[DD-r²SCANH with spin-orbit coupling] Al6Ca4O12Te (#217): theoretical band gap = 5.47 eV
[HSE] CdCs2SnTe4 (#121): theoretical band gap = 1.60 eV